Calculated properties

* gas-phase reaction [Be(OiPr)2]2 → 2 Be(OiPr)2: PBE0-D3(BJ) (remark: not checked against measurements) dissociation enthalpy ΔH at 298 K 245.6 kJ/mol, ΔS of reaction at T = 298 K and p = 1 bar 240 J/(mol K)
* amorphous oxide of In and Zn in the atomic ratio 1:5, O atom (bonded to 1 In and 3 Zn; 3.66 Å from the defect) at an O vacancy (charge +2; the missing O was bonded to 3 In and 2 Zn; nearest metals In at 2.5 Å, In at 2.5 Å, Zn at 2.5 Å, In at 2.6 Å and Zn at 2.7 Å): r²SCAN (remark: such values missed their lab check; a learned potential made the glass) ¹⁷O quadrupole coupling C_Q (eQV_zz/h) 2.36 MHz, electric-field-gradient (EFG) asymmetry η 0.75